Calculations on a (0 0 1) slab of calcium metagermanate (CaGeO3) (space group C2/c) (film 5.4 angstroms in thickness) with PBEsol yield an electron affinity of 2.88 eV.

With r2SCAN, we obtain for a (0 0 1) slab of zinc tantalate (ZnTa2O6) (space group P42/mnm) (film 18.3 angstroms in thickness) an electron affinity of 4.57 eV.

With HISS, we obtain for a (1 0 0) slab of scandium(III) selenide (Sc2Se3) (space group P21/m) (film 13.0 angstroms in thickness) an electron affinity of 5.34 eV.

Calculations on the (10-10) surface of LiRhS2 (space group P-3m1) (12.4 Å film) with SCAN yield an electron affinity of 5.05 eV.